Computed values

Within hybrid DFT (HSE06), an Al atom occupying a Zr lattice site paired with an Y atom occupying a Zr lattice site in baddeleyite (zirconium(IV) oxide) (charge -1, spin 1/2, about C1 symmetry, nucleus: Zr with 7 O at 2.03 to 2.35 Å, 2.17 Å from the atom with the most spin) (remark: this charge is never the stable one) is found to have a CQ(⁹¹Zr) of -36.9 MHz, a quadrupolar asymmetry parameter ηQ of 0.65, a local spin population from Voronoi analysis of -0.020 electrons, a s-orbital spin population in the atom's PAW sphere of -0.003 electrons, a Np↑ − Np↓ in the atom's PAW sphere of -0.001 electrons and an atomic d spin population ρd (PAW sphere) of -0.015 electrons. Within PBEsol on HSE06 geometries, a Zr substitutional in diamond (carbon) (charge -1, spin 1/2, about D2d symmetry, nucleus: Zr with 12 C at 1.93 to 2.60 Å, part of the defect and with the most spin) (remark: not checked against measurements) is found to have a CQ(⁹¹Zr) of -18.6 MHz. A Mg atom occupying a Hf lattice site paired with a vacancy on the O sublattice in ordered Hf0.5Zr0.5O2 [Pc] (polar orthorhombic phase, Hf and Zr in alternate (001) planes, charge +1, spin 1/2, on the O site with 2 Hf and 1 Zr at a mean 2.11 Å, about C1 symmetry, nucleus: Zr with 7 O at 2.10 to 2.22 Å, 2.15 Å from the atom with the most spin) was studied in DD-PBE0 on HSE06 geometries (remark: this charge is never the stable one), where its CQ(⁹¹Zr) equals 13.6 MHz and its local spin population from Voronoi analysis equals -0.012 electrons. A Zr atom occupying an Al lattice site paired with a vacancy on the N sublattice in aluminium nitride (charge +1, spin 1/2, about Cs symmetry, nucleus: Zr with 4 N at 2.04 to 2.79 Å, part of the defect and with the most spin) was studied in r2SCAN on HSE06 geometries (remark: not checked against measurements), where its CQ(⁹¹Zr) equals -26.7 MHz. Within r2SCAN on HSE06 geometries, a P atom occupying a Si lattice site paired with a vacancy on the Zr sublattice in zircon (ZrSiO4) (charge 0, spin 1/2, about C1 symmetry, nucleus: Zr with 8 O at 2.12 to 2.28 Å, 4.22 Å from the atom with the most spin) (remark: this charge is never the stable one) is found to have a CQ(⁹¹Zr) of 13.4 MHz and a local spin population from Voronoi analysis of 0.000 electrons.